{"compound": "SnSSe", "space_group": "P3m1", "system": "sheet, 4 layers", "method": "GLLB-SC", "theoretical smallest direct gap [eV]": 1.721}
{"compound": "BiSb3Te6", "system": "neutral V_Te (site 6 of 6) in a sheet, 20-atom host supercell", "method": "PBEsol+D3(BJ)", "remark": "doubtful", "electron affinity [eV]": 4.35}
{"compound": "GaAlN2", "space_group": "R3m", "method": "GGA-PBEsol", "lattice constant a [Å]": 3.138, "lattice constant c [Å]": 15.37}
{"compound": "NiAl (nickel monoaluminide)", "system": "(110) surface slab, ca. 10 Å thick", "method": "GGA-PBEsol", "lattice constant a [Å]": 2.863, "lattice constant b [Å]": 4.049, "mean distance to the nearest neighbour [Å]": 2.442, "height between the outermost atoms [Å]": 8.260}
{"compound": "SnGeTe2", "space_group": "C2/m", "system": "(11-20) surface plane, slab thickness = 4.3 Å", "method": "GGA-PBEsol", "electron affinity [eV]": 3.94}
{"compound": "WGe2 (tungsten digermanide)", "space_group": "I4/mmm", "system": "neutral V_Ge, W-rich environment, 27 atoms per supercell", "method": "PET-OMat-S (machine-learned potential)", "formation energy [eV]": 1.46}
{"compound": "MgCdZnTe3", "space_group": "P3m1", "system": "neutral Zn_Mg, 24-atom host supercell", "method": "GGA-PBE", "mean outward shift of the defect site's first shell of neighbours [Å]": -0.096, "largest shift of a host atom [Å]": 0.123}
{"compound": "In2GaN3", "space_group": "Cmc21", "method": "GGA-PBE", "shear modulus (Hill average) [GPa]": 64.39, "Young's modulus (Hill average) [GPa]": 166.6}
{"compound": "NiAl2", "space_group": "P-3m1", "system": "neutral H interstitial, 27-atom cell, Ni-rich", "method": "PET-OMat-S (machine-learned potential)", "formation energy [eV]": 0.36}
{"compound": "NbWS2Se2", "space_group": "P3m1", "system": "neutral W vacancy, 24-atom cell", "method": "optB88-vdW", "density of states within about 0.4 eV of the Fermi level [states/eV per atom]": 0.671}
{"compound": "Sr2HfZrN4", "space_group": "C2/m", "system": "(010) surface plane, slab thickness = 5.0 Å", "method": "GGA-PBEsol", "mean distance to the nearest neighbour [Å]": 2.246, "distance between the film's outermost nuclei [Å]": 3.814, "shortest distance between two atoms [Å]": 2.074}
{"compound": "1T-platinum diselenide", "method": "DFT-LDA", "density of states within about 0.2 eV of the Fermi level [states/eV per atom]": 0.255}
{"compound": "SiC (silicon carbide)", "space_group": "R-3m", "system": "(11-20) surface plane, slab thickness = 4.6 Å", "measured": "SiC (hexagonal, P63mc): mean surface energy 3 J/m²", "method": "MEAM (force field)", "surface energy [J/m²]": 3.40}
{"compound": "B1 lead telluride", "system": "Sb_Pb, 25% Sb-doped", "method": "GGA-PBE", "remark": "doubtful", "net spin moment of the cell [μB]": 0.154, "largest spin moment on one atom [μB]": 0.048}
{"compound": "Ga5InN6", "space_group": "P3m1", "method": "r²SCAN", "lattice constant a [Å]": 3.238, "lattice constant c [Å]": 15.91}
{"compound": "RuIrSi4", "space_group": "R-3m", "method": "GGA-PBEsol", "density of states within about 0.2 eV of the Fermi level [states/eV per atom]": 0.404}